a-Si₀.₃₈C₀.₄₈H₀.₁₄ (mass density 2.249 g cm⁻³) / r2SCAN+rVV10 (remark: a learned potential made the glass) / elastic modulus (E): 173 GPa / average bond distance: 1.890 Å / energy of formation from the elements: 0.218 eV atom⁻¹ / hydrostatic pressure P: -6.0 GPa
amorphous Si80Ge12P8 oxide / r2SCAN+rVV10 (remark: a learned potential made the glass) / density ρ: 2.389 g/cm^3 / elastic modulus (E): 61.8 GPa / mean coordination of the cations: 4.01 / average bond distance: 1.629 Å / energy of formation from the elements: -2.75 eV atom⁻¹
a-Nb₂O₅-SiO₂ (molar ratio 43.9:56.1) / r2SCAN (remark: a learned potential made the glass) / static dielectric constant: 12.1
a-In₂O₃-ZnO-SiO₂ (molar ratio 44.9:34.8:20.3) / r2SCAN (remark: a learned potential made the glass) / static dielectric constant: 12.9
amorphous Hf51Al34Si15 oxide / r2SCAN with HSE06's shift (remark: a learned potential made the glass) / calculated optical band gap (Tauc): 5.80 eV / refractive index (633 nm): 1.887
a-Ge₂₇Se₂₇Te₂₄As₂₂ / r2SCAN with HSE06's shift (remark: a learned potential made the glass) / refractive index (1550 nm): 3.426
amorphous Zn65Al14Si13Sn8 oxide / r2SCAN+rVV10 (remark: a learned potential made the glass) / density ρ: 4.892 g/cm^3 / elastic modulus (E): 102 GPa / mean coordination of the cations: 4.37 / average bond distance: 1.933 Å / energy of formation from the elements: -2.08 eV atom⁻¹
amorphous In64Si21W15 oxide / r2SCAN with HSE06's shift (remark: a learned potential made the glass) / calculated optical band gap (Tauc): 3.66 eV / refractive index (633 nm): 1.967
a-HfO₂-Al₂O₃-TiO₂-SrO (molar ratio 59.1:13.6:20.5:6.8) / r2SCAN+rVV10 (remark: a learned potential made the glass) / density ρ: 6.900 g/cm^3 / elastic modulus (E): 132 GPa / mean coordination of the cations: 5.90 / average bond distance: 2.067 Å / energy of formation from the elements: -3.53 eV atom⁻¹
a-ZrO₂-TiO₂ (36 mol% TiO₂, balance ZrO₂) / r2SCAN+rVV10 (remark: a learned potential made the glass) / density ρ: 4.981 g/cm^3 / elastic modulus (E): 140 GPa / mean coordination of the cations: 6.33 / average bond distance: 2.073 Å / energy of formation from the elements: -3.53 eV atom⁻¹
a-TiO₂-Nb₂O₅-BaO-ZrO₂ (molar ratio 39.8:17:24.6:18.7) / r2SCAN with HSE06's shift (remark: a learned potential made the glass) / calculated optical band gap (Tauc): 4.34 eV / refractive index (633 nm): 2.138
a-As₄₀Te₆₀ / r2SCAN+rVV10 (remark: a learned potential made the glass) / density ρ: 5.371 g/cm^3 / elastic modulus (E): 19.1 GPa / average CN: 2.47 / energy of formation from the elements: 0.116 eV atom⁻¹
a-PbO-TiO₂ (molar ratio 50:50) / r2SCAN (remark: a learned potential made the glass) / static dielectric constant: 24.6
a-HfO₂-SiO₂-Sc₂O₃ (molar ratio 74:21.9:4.2) / r2SCAN with HSE06's shift (remark: a learned potential made the glass) / calculated optical band gap (Tauc): 5.68 eV / refractive index (633 nm): 1.968
a-Si₀.₈₄Ba₀.₀₆B₀.₀₅La₀.₀₅O₁.₃₃N₀.₃₇ / r2SCAN with HSE06's shift (remark: a learned potential made the glass) / refractive index (633 nm): 1.650
amorphous Si oxynitride with 63% N / r2SCAN+rVV10 (remark: a learned potential made the glass) / density ρ: 2.906 g/cm^3 / elastic modulus (E): 198 GPa / mean coordination of the cations: 4.05 / average bond distance: 1.710 Å / energy of formation from the elements: -1.65 eV atom⁻¹
a-La₂O₃-ZrO₂-Nb₂O₅ (molar ratio 57.5:33.3:9.2) / r2SCAN with HSE06's shift (remark: a learned potential made the glass) / calculated optical band gap (Tauc): 4.73 eV / refractive index (633 nm): 2.114
a-Te₃₀Ge₂₈Se₂₂Si₂₀ / r2SCAN with HSE06's shift (remark: a learned potential made the glass) / refractive index (1550 nm): 3.397
a-Si₀.₈₈H₀.₁₂ (mass density 2.281 g cm⁻³) / r2SCAN with HSE06's shift (remark: a learned potential made the glass; this method failed a lab check: refractive index) / refractive index (633 nm): 4.007
amorphous As49Ge19S32 / r2SCAN with HSE06's shift (remark: a learned potential made the glass; this method failed a lab check: Tauc gap, between like materials) / calculated optical band gap (Tauc): 1.15 eV
a-Al₂O₃-B₂O₃-SiO₂ (molar ratio 42.3:20.3:37.4) / r2SCAN with HSE06's shift (remark: a learned potential made the glass) / calculated optical band gap (Tauc): 6.55 eV / refractive index (633 nm): 1.552
a-MgO-SiO₂ (molar ratio 60:40) / HSE06 (remark: a learned potential made the glass) / calculated band gap (tail states included): 5.22 eV
a-Te₃₄Se₃₂As₂₂Sb₁₂ / r2SCAN (remark: a learned potential made the glass) / static dielectric constant: 23.3
a-Se₄₃Ge₃₈In₁₉ / r2SCAN with HSE06's shift (remark: a learned potential made the glass) / refractive index (1550 nm): 3.975